First-principles data

When AgZn₂O(BO₃) (P2₁/c) is calculated with HSEsol, the formation energy is -1.6 eV atom⁻¹.
When ZnMnSnO₄ (P4₁22) is calculated with r2SCAN+U, the volume per atom is 12 Å3/atom.
We ran r2SCAN meta-GGA on a (010)-oriented surface of Ca₃VN₃ (Cmcm) and found that its ionization potential (IP) is 2.3 eV.
When Tl₂Ni₃F₈ (C2/m) is calculated with r2SCAN+U, the calculated Eg is 3.9 eV.
We ran r2SCAN+rVV10 on the (111) surface of Ge4S9 (Pca21) (remark: perhaps lowered by a distortion) and found that its surface formation energy is 0.4 J m⁻².
We ran derived from a search for surface states (r2SCAN+rVV10) on In₂AlP₃ (Cc) (remark: may differ on a face or cut of like energy) and found that its semilocal Eg(surface)/Eg(bulk) is 82 %.
When a (110)-oriented surface of GdTl (P4/mmm) is calculated with r2SCAN meta-GGA, the r2SCAN energy change on adsorption of H₂O without dissociation is -0.86 eV.
When Ca₄Fe₃CrO₁₀ (P2₁/c) is calculated with r2SCAN+U, with faces that a learned potential relaxed and DFT didn't, the nanoparticle formation energy ΔEf at a size of 5 nm, using slab models relaxed only with a machine-learned interatomic potential is -2.399 eV atom⁻¹.
When a (311̄)-oriented surface of Ba₂Cu₂HfS₅ (C2/m) is calculated with r2SCAN meta-GGA, the ionization potential (IP) is 3.8 eV.
When Ag3InF7 (Cm) is calculated with r2SCAN+rVV10, the formation energy is -1.8 eV atom⁻¹.
When ScZr₄N₄ (I4/m) is calculated with r2SCAN meta-GGA, the crystallographic density Dx is 6.41 g/cm^3, the E_hull (compound itself excluded from the hull) is 44 meV atom⁻¹, the cohesive energy (E_coh) is 6.88 eV atom⁻¹ and the density of states at the Fermi level is 0.37 per eV per atom.
When Sc₈Se₃S₄ (C2/m) is calculated with r2SCAN meta-GGA, the shear modulus G is 47 GPa and the Young modulus is 119 GPa.
We ran r2SCAN meta-GGA on LiBa₃Zn₄ScSi₄TeO₂₀ (C2) and found that its formation energy is -2.6 eV atom⁻¹.
We ran r2SCAN meta-GGA on perovskite HoScO₃ and found that its static permittivity εs in the screened Coulomb potential of a point charge is 25.3.
We ran r2SCAN+rVV10 on wurtzite LiBr (P63mc) and found that its total magnetic moment per atom is 0.0 μ_B/atom.
We ran r2SCAN+rVV10 on Hf4MoN4 (I4/m) and found that its formation energy is -1.6 eV atom⁻¹.
We ran r2SCAN+rVV10 on RbInSb (P3̄m1) and found that its volume per atom is 45 Å3/atom.
When the (001) surface of MnGa2 (P4/mmm) is calculated with BEEF-vdW, on RPBE's structures, the O adsorption energy (BEEF-vdW) is 0.21 eV, the N adsorption energy (BEEF-vdW) is 1.14 eV and the difference in adsorption energies ΔE_ads(N) − ΔE_ads(O) at the BEEF-vdW level is 0.93 eV.
We ran the study of a defect (r2SCAN, along one configuration coordinate) on the Ge_As defect in ordered Mg₀.₅Hg₀.₅SiAs₂ (I4̄) and found that its Huang-Rhys factor of the defect is 8.7 and its acceptor-related photoluminescence bandwidth (room temperature) is 0.26 eV.
We ran r2SCAN meta-GGA on Re₂Fe₇ (P3̄m1) and found that its crystallographic density Dx is 11.54 g/cm^3, its E_hull (compound itself excluded from the hull) is 79 meV atom⁻¹, its cohesive energy (E_coh) is 5.22 eV atom⁻¹ and its density of states at the Fermi level is 0.52 per eV per atom.
When MgTe (Fm-3m) is calculated with r2SCAN+rVV10, the total magnetic moment per atom is 0.0 μ_B/atom.
When Cu24Ti3Mo4TcSe32 (I-42m) is calculated with r2SCAN meta-GGA, the total magnetic moment per atom is 0.0 μ_B/atom.
When the (103) surface of BaMgBiF (P4/nmm) is calculated with r2SCAN+rVV10, the surface formation energy is 0.7 J m⁻².
We ran r2SCAN+rVV10 on CaRh2 (Fd-3m) and found that its formation energy is -0.4 eV atom⁻¹.